We ran LDA on Sr4SnP in P4/mmm, #123 and found that its formation energy from the elements is -0.75 eV atom⁻¹.